Q: What does r2SCAN give for hexagonal Ni2In [P63/mmc]?
A: The density of states within about 0.2 eV of the Fermi level is 0.650 states/eV per atom.

Task: estimate the AM05 result for monoclinic WGeSi [Cm] (+1% uniaxial strain along [010]).
Answer: density of states within about 0.2 eV of the Fermi level 0.141 states/eV per atom

Task: estimate the optB88-vdW result for Ge2C3 [R3m] (-3% biaxial strain in the (0001) plane) (remark: doubtful).
Answer: density of states within about 0.2 eV of the Fermi level 0.145 states/eV per atom

Task: estimate the LDA result for monoclinic HfWTi<sub>2</sub>Si<sub>4</sub> [Pm] (+3% biaxial strain in the (001) plane, other dimensions held).
Answer: density of states within about 0.2 eV of the Fermi level 0.630 states/eV per atom